cubic intermetallic MgRh₂In in No. 225 by r²SCAN → real part of the dielectric function at 633 nm -2.1, ε″(633 nm) 18